Calculated properties

At the DFT-r2SCAN level, the substitutional-interstitial Si-H pair (Si on the Ru site) in elemental ruthenium (#194) (supercell of 96 sites, pair distance 4.46 Å, 1 shared host neighbour, H with 6 neighbouring Ru) shows a shortest H-Ru distance of 1.92 Å.